According to harmonic transition-state theory on RPBE//rev-vdW-DF2, the bond scission of adsorbed AlH2(CH3) that gives AlH2* and CH3* on the Al-terminated (110) surface of Al3Ta has a decadic logarithm of the forward rate coefficient in s⁻¹ at 200 °C of 3.2, a decadic logarithm of the forward rate coefficient in s⁻¹ at 300 °C of 4.9, a decadic logarithm of the forward rate coefficient in s⁻¹ at 400 °C of 6.1, a base-10 logarithm of the per-site reverse rate constant in s⁻¹ at 300 °C and unit coverages of 10.6 and a log10 of the reactive sticking coefficient at 300 °C of 0.0.

According to harmonic transition-state theory on r²SCAN+rVV10//rev-vdW-DF2, the reaction NH* → H* + N* on Si/Ti-terminated C54-TiSi2(131) (axes a < b < c) (remark: the same calculation in rev-vdW-DF2 missed its lab check on barriers) has a decadic logarithm of the forward rate coefficient in s⁻¹ at 200 °C of -4.0, a decadic logarithm of the forward rate coefficient in s⁻¹ at 300 °C of -1.0, a decadic logarithm of the forward rate coefficient in s⁻¹ at 400 °C of 1.1 and a base-10 logarithm of the per-site reverse rate constant in s⁻¹ at 300 °C and unit coverages of 0.8.

At the harmonic transition-state theory on r²SCAN+rVV10//rev-vdW-DF2 level, the dissociation of adsorbed Mo(NH)Br into adsorbed MoNBr and H on Mo/N-terminated β-Mo2N(001) (remark: the same calculation in rev-vdW-DF2 missed its lab check on barriers) shows a decadic logarithm of the forward rate coefficient in s⁻¹ at 200 °C of 2.9, a decadic logarithm of the forward rate coefficient in s⁻¹ at 300 °C of 4.7, a decadic logarithm of the forward rate coefficient in s⁻¹ at 400 °C of 5.9 and a base-10 logarithm of the per-site reverse rate constant in s⁻¹ at 300 °C and unit coverages of 3.4.

According to harmonic transition-state theory on optB88-vdW//rev-vdW-DF2, CCCHCCC* → CCHCC* + C2* on Al/Ir-terminated IrAl(110) (remark: the same calculation in rev-vdW-DF2 missed its lab check on barriers) has a decadic logarithm of the forward rate coefficient in s⁻¹ at 200 °C of -2.6, a decadic logarithm of the forward rate coefficient in s⁻¹ at 300 °C of 0.1, a decadic logarithm of the forward rate coefficient in s⁻¹ at 400 °C of 2.0 and a base-10 logarithm of the per-site reverse rate constant in s⁻¹ at 300 °C and unit coverages of 1.4.

At the harmonic transition-state theory on optB88-vdW//rev-vdW-DF2 level, the decomposition of surface-bound CH2CNCH to surface-bound CH2CNC and hydrogen adatom on Ir(111) (remark: the same calculation in rev-vdW-DF2 missed its lab check on barriers) shows a decadic logarithm of the forward rate coefficient in s⁻¹ at 200 °C of 5.4, a decadic logarithm of the forward rate coefficient in s⁻¹ at 300 °C of 6.7, a decadic logarithm of the forward rate coefficient in s⁻¹ at 400 °C of 7.6 and a base-10 logarithm of the per-site reverse rate constant in s⁻¹ at 300 °C and unit coverages of 8.3.

At the harmonic transition-state theory on r²SCAN+rVV10//rev-vdW-DF2 level, the decomposition of surface-bound CH3N to surface-bound CH3 and nitrogen adatom on Mo(111) (remark: the same calculation in rev-vdW-DF2 missed its lab check on barriers) shows a decadic logarithm of the forward rate coefficient in s⁻¹ at 200 °C of 1.5, a decadic logarithm of the forward rate coefficient in s⁻¹ at 300 °C of 3.5, a decadic logarithm of the forward rate coefficient in s⁻¹ at 400 °C of 4.9 and a base-10 logarithm of the per-site reverse rate constant in s⁻¹ at 300 °C and unit coverages of -3.8.

According to harmonic transition-state theory on rev-vdW-DF2, the reaction dmap* → CH3CHCH2N(CH3)CH3* + O* on Al-terminated θ-CuAl2(001) (dmap: 1-dimethylamino-2-propoxide) (remark: this method missed its lab check on barriers; a structure isn't fully relaxed) has a decadic logarithm of the forward rate coefficient in s⁻¹ at 200 °C of 3.7, a decadic logarithm of the forward rate coefficient in s⁻¹ at 300 °C of 5.5, a decadic logarithm of the forward rate coefficient in s⁻¹ at 400 °C of 6.7 and a base-10 logarithm of the per-site reverse rate constant in s⁻¹ at 300 °C and unit coverages of -6.5.

According to harmonic transition-state theory on rev-vdW-DF2, the reaction CHOH* → CH* + OH* on Al-terminated RuAl(100) (remark: this method missed its lab check on barriers) has a decadic logarithm of the forward rate coefficient in s⁻¹ at 200 °C of 12.9, a decadic logarithm of the forward rate coefficient in s⁻¹ at 300 °C of 12.9, a decadic logarithm of the forward rate coefficient in s⁻¹ at 400 °C of 12.9 and a base-10 logarithm of the per-site reverse rate constant in s⁻¹ at 300 °C and unit coverages of -0.4.